Simulation summary

When an O atom (bonded to 2 Zn at 1.87 to 1.89 Å and 1 In at 2.07 Å; 1.2 Å into the amorphous InGaZnO4 from the interface) in a stack of amorphous SiO2 on amorphous InGaZnO4 (model 2) is calculated with r2SCAN ΔSCF on HSE06 geometries (remark: atoms' shifts narrowly missed their lab check; one small model of the interface), the O 1s binding energy shift relative to the average inside the amorphous InGaZnO4 is -0.48 eV. When Os on Sn's site in rutile SnO2 in P42/mnm (charge +2, atom: O with 1 Os at 1.87 Å and 2 Sn at 2.25 Å, 1.9 Å from the defect) is calculated with r2SCAN ΔSCF (remark: such values missed their lab check; less sure, as charge may have moved towards the hole), the O 1s core-level shift relative to the perfect crystal is 1.29 eV and the final-state contribution to the O 1s core-level shift relative to the perfect crystal is -0.86 eV. When an O atom (in CO; bonded to C) of reacted CO (inserted into a surface Si-Si bond) on Si(100)-(2×1):F with F–Si–Si–F dimers (coverage 0.85 per nm²) is calculated with HSE06 ΔSCF on r2SCAN+rVV10 geometries (remark: not checked against measurements; other products may be lower; less sure, as electrons probably drifted into a level that the hole pulls down), the chemical shift ΔE_b of the oxygen 1s binding energy relative to oxygen bonded to carbon in CO vapour is -5.52 eV. When an O atom (bonded to 2 Ga at 1.86 to 1.89 Å, 1 Hf at 2.26 Å and 1 In at 2.34 Å; 3.3 Å from the defect's centre; 2.0 Å into the amorphous InGaZnO4 from the interface) at interstitial H (charge +1; 0.4 Å into the amorphous HfO2 from the interface) in a stack of a-HfO2/a-InGaZnO4 stack is calculated with HSE06 ΔSCF (remark: atoms' shifts narrowly missed their lab check; one small model of the interface; includes a wider rearrangement of the stack), the O 1s binding energy shift relative to the average inside the defect-free amorphous InGaZnO4 is 0.83 eV.